DFT results

Within r²SCAN, v_Mg× (10-fold site) in Mg6AuBi2 (space group P-62m) (27-atom host supercell) is found to have an avg. 1NN radial relaxation around the defect (+ outward, − inward) of -0.070 Å and a maximum change in position of a host atom of 0.189 Å.